Simulation summary

Hf₂Zr₃AlSi₂N (C2/c, no. 15); r²SCAN; shear modulus G 99 GPa; Young's modulus 243 GPa
HgCd₂ZnSe₄ (I4̄2m, no. 121); r2SCAN+rVV10; shear modulus G 17 GPa; Young's modulus 46 GPa
NaC6 (R3m); r²SCAN; shear modulus G 84 GPa; Young's modulus 203 GPa
V2O5 (Cmm2); r2SCAN+U+rVV10; shear modulus G 45 GPa; Young's modulus 116 GPa